Computed values

Q: What does HSE give for Ir4Sb4TeS3 (R3, no. 146)?
A: The computed bandgap is 1.80 eV.

Task: estimate the HSE result for Se substituting for S in rock-salt ScS (Fm-3m) (3.7% Se).
Answer: density of electronic states g(E) within roughly 0.4 eV on either side of the Fermi level 0.422 states/eV per atom

Q: What does r2SCAN+SOC give for cubic AlPt3?
A: The density of electronic states g(E) within roughly 0.4 eV on either side of the Fermi level is 0.563 states/eV per atom.

Task: estimate the GGA-PBEsol result for the (11-20) surface of Ni2Cu2Al3 (R3m) (6.7 Å film).
Answer: surface energy 1.54 J/m^2